When a-Ge<sub>46</sub>Se<sub>54</sub> is calculated with r2SCAN+rVV10 (remark: a learned potential made the glass), the density ρ is 4.666 g/cm^3, the tensile modulus is 26.6 GPa, the mean coordination number ⟨r⟩ is 2.89, the bond length averaged over all bonds is 2.462 angstrom and the energy of formation from the elements is -0.146 eV atom⁻¹.

We ran r2SCAN+rVV10 on a-Si<sub>0.42</sub>Al<sub>0.23</sub>Ba<sub>0.23</sub>Sr<sub>0.12</sub>O<sub>0.705</sub>N<sub>0.554</sub> (remark: a learned potential made the glass) and found that its density ρ is 3.940 g/cm^3, its tensile modulus is 87.8 GPa, its cation coordination number (mean) is 5.08, its bond length averaged over all bonds is 2.258 angstrom and its energy of formation from the elements is -2.30 eV atom⁻¹.

When a-Ge<sub>14</sub>Si<sub>14</sub>Se<sub>58</sub>S<sub>14</sub> is calculated with r2SCAN+rVV10 (remark: a learned potential made the glass), the density ρ is 3.483 g/cm^3, the tensile modulus is 12.1 GPa, the mean coordination number ⟨r⟩ is 2.56, the bond length averaged over all bonds is 2.305 angstrom and the energy of formation from the elements is -0.290 eV atom⁻¹.

When a-(ZnO)<sub>0.503</sub>(SnO<sub>2</sub>)<sub>0.251</sub>(Al<sub>2</sub>O<sub>3</sub>)<sub>0.093</sub>(WO<sub>3</sub>)<sub>0.153</sub> is calculated with r2SCAN+rVV10 (remark: a learned potential made the glass), the density ρ is 5.821 g/cm^3, the tensile modulus is 94.2 GPa, the cation coordination number (mean) is 4.83, the bond length averaged over all bonds is 1.961 angstrom and the energy of formation from the elements is -2.02 eV atom⁻¹.

When Al0.55Zr0.34Ba0.11O1.62 glass is calculated with r2SCAN+rVV10 (remark: a learned potential made the glass), the density ρ is 4.276 g/cm^3, the tensile modulus is 113 GPa, the cation coordination number (mean) is 5.51, the bond length averaged over all bonds is 2.105 angstrom and the energy of formation from the elements is -3.39 eV atom⁻¹.

When amorphous Ge45Si10As8Te37 is calculated with r2SCAN+rVV10 (remark: a learned potential made the glass), the density ρ is 5.140 g/cm^3, the tensile modulus is 37.6 GPa, the mean coordination number ⟨r⟩ is 3.21, the bond length averaged over all bonds is 2.577 angstrom and the energy of formation from the elements is 0.0818 eV atom⁻¹.

We ran r2SCAN+rVV10 on amorphous Ta72Si28 oxide (remark: a learned potential made the glass) and found that its density ρ is 5.972 g/cm^3, its tensile modulus is 79.7 GPa, its cation coordination number (mean) is 5.10, its bond length averaged over all bonds is 1.871 angstrom and its energy of formation from the elements is -2.99 eV atom⁻¹.

We ran r2SCAN+rVV10 on amorphous In63Zn21Sn16 oxide (remark: a learned potential made the glass) and found that its density ρ is 6.665 g/cm^3, its tensile modulus is 106 GPa, its cation coordination number (mean) is 5.42, its bond length averaged over all bonds is 2.118 angstrom and its energy of formation from the elements is -1.74 eV atom⁻¹.

When amorphous Ta38Ti37Ni25 is calculated with r2SCAN (remark: a learned potential made the glass), the density ρ is 10.56 g/cm^3, the mean coordination number ⟨r⟩ is 12.5, the bond length averaged over all bonds is 2.839 angstrom and the energy of formation from the elements is -0.0447 eV atom⁻¹.

When a-(SiO<sub>2</sub>)<sub>0.52</sub>(SrO)<sub>0.39</sub>(ZnO)<sub>0.09</sub> is calculated with r2SCAN+rVV10 (remark: a learned potential made the glass), the density ρ is 3.631 g/cm^3, the tensile modulus is 62.5 GPa, the cation coordination number (mean) is 5.24, the bond length averaged over all bonds is 2.177 angstrom and the energy of formation from the elements is -3.07 eV atom⁻¹.

When a-Si<sub>0.87</sub>Ba<sub>0.07</sub>Al<sub>0.06</sub>O<sub>0.502</sub>N<sub>0.932</sub> is calculated with r2SCAN+rVV10 (remark: a learned potential made the glass), the density ρ is 3.181 g/cm^3, the tensile modulus is 176 GPa, the cation coordination number (mean) is 4.30, the bond length averaged over all bonds is 1.887 angstrom and the energy of formation from the elements is -1.71 eV atom⁻¹.

We ran r2SCAN on Fe<sub>73</sub>Ta<sub>7</sub>B<sub>20</sub> metallic glass (remark: a learned potential made the glass) and found that its density ρ is 8.412 g/cm^3, its mean coordination number ⟨r⟩ is 12.2, its bond length averaged over all bonds is 2.499 angstrom and its energy of formation from the elements is 0.0223 eV atom⁻¹.

We ran r2SCAN on Co<sub>68</sub>Nb<sub>18</sub>Fe<sub>14</sub> metallic glass (remark: a learned potential made the glass) and found that its density ρ is 8.729 g/cm^3, its mean coordination number ⟨r⟩ is 12.6, its bond length averaged over all bonds is 2.605 angstrom and its energy of formation from the elements is 0.0637 eV atom⁻¹.

When a-Ge<sub>20</sub>Si<sub>50</sub>Te<sub>30</sub> (at.%) is calculated with r2SCAN+rVV10 (remark: a learned potential made the glass), the density ρ is 4.096 g/cm^3, the tensile modulus is 48.5 GPa, the mean coordination number ⟨r⟩ is 3.40, the bond length averaged over all bonds is 2.468 angstrom and the energy of formation from the elements is 0.119 eV atom⁻¹.

When a-In<sub>7</sub>Ge<sub>15</sub>Se<sub>78</sub> is calculated with r2SCAN+rVV10 (remark: a learned potential made the glass), the density ρ is 4.447 g/cm^3, the tensile modulus is 15.5 GPa, the mean coordination number ⟨r⟩ is 2.56, the bond length averaged over all bonds is 2.442 angstrom and the energy of formation from the elements is -0.155 eV atom⁻¹.

When a-In<sub>13</sub>Ge<sub>16</sub>Te<sub>71</sub> is calculated with r2SCAN+rVV10 (remark: a learned potential made the glass), the density ρ is 5.595 g/cm^3, the tensile modulus is 21.9 GPa, the mean coordination number ⟨r⟩ is 2.85, the bond length averaged over all bonds is 2.774 angstrom and the energy of formation from the elements is -0.0583 eV atom⁻¹.

We ran r2SCAN+rVV10 on amorphous Hf82La18 oxynitride with 11% N (remark: a learned potential made the glass) and found that its density ρ is 8.874 g/cm^3, its tensile modulus is 136 GPa, its cation coordination number (mean) is 6.34, its bond length averaged over all bonds is 2.191 angstrom and its energy of formation from the elements is -3.50 eV atom⁻¹.

We ran r2SCAN+rVV10 on a-(HfO<sub>2</sub>)<sub>0.936</sub>(Al<sub>2</sub>O<sub>3</sub>)<sub>0.064</sub> (remark: a learned potential made the glass) and found that its density ρ is 9.084 g/cm^3, its tensile modulus is 157 GPa, its cation coordination number (mean) is 6.32, its bond length averaged over all bonds is 2.089 angstrom and its energy of formation from the elements is -3.68 eV atom⁻¹.

When amorphous In55Hf23Sn22 oxide is calculated with r2SCAN+rVV10 (remark: a learned potential made the glass), the density ρ is 7.387 g/cm^3, the tensile modulus is 114 GPa, the cation coordination number (mean) is 5.84, the bond length averaged over all bonds is 2.123 angstrom and the energy of formation from the elements is -2.25 eV atom⁻¹.

When Ni<sub>48</sub>Mo<sub>31</sub>La<sub>16</sub>P<sub>5</sub> metallic glass is calculated with r2SCAN (remark: a learned potential made the glass), the density ρ is 8.331 g/cm^3, the mean coordination number ⟨r⟩ is 11.4, the bond length averaged over all bonds is 2.788 angstrom and the energy of formation from the elements is -0.0540 eV atom⁻¹.

When a-Al<sub>0.48</sub>Zr<sub>0.31</sub>La<sub>0.21</sub>O<sub>1.352</sub>N<sub>0.202</sub> is calculated with r2SCAN+rVV10 (remark: a learned potential made the glass), the density ρ is 4.791 g/cm^3, the tensile modulus is 121 GPa, the cation coordination number (mean) is 5.49, the bond length averaged over all bonds is 2.126 angstrom and the energy of formation from the elements is -3.21 eV atom⁻¹.

We ran r2SCAN+rVV10 on amorphous In67Si14Sn12W7 oxide (remark: a learned potential made the glass) and found that its density ρ is 6.224 g/cm^3, its tensile modulus is 101 GPa, its cation coordination number (mean) is 5.45, its bond length averaged over all bonds is 2.071 angstrom and its energy of formation from the elements is -2.01 eV atom⁻¹.

When a-(TiO<sub>2</sub>)<sub>0.581</sub>(SiO<sub>2</sub>)<sub>0.256</sub>(Nb<sub>2</sub>O<sub>5</sub>)<sub>0.087</sub>(Ta<sub>2</sub>O<sub>5</sub>)<sub>0.076</sub> is calculated with r2SCAN+rVV10 (remark: a learned potential made the glass), the density ρ is 4.031 g/cm^3, the tensile modulus is 79.6 GPa, the cation coordination number (mean) is 5.01, the bond length averaged over all bonds is 1.861 angstrom and the energy of formation from the elements is -3.09 eV atom⁻¹.

We ran r2SCAN+rVV10 on a-Al<sub>0.44</sub>Hf<sub>0.4</sub>La<sub>0.16</sub>O<sub>1.48</sub>N<sub>0.146</sub> (remark: a learned potential made the glass) and found that its density ρ is 6.539 g/cm^3, its tensile modulus is 133 GPa, its cation coordination number (mean) is 5.62, its bond length averaged over all bonds is 2.100 angstrom and its energy of formation from the elements is -3.32 eV atom⁻¹.